Simulation summary

## GaAlSb$_{2}$ [P$\bar{4}$m2], Mo$_{\mathrm{Ga}}$, an ordered alloy
DD-RSH-CAM results
most positive stable charge: 1 e
minimum stable charge state: -1 e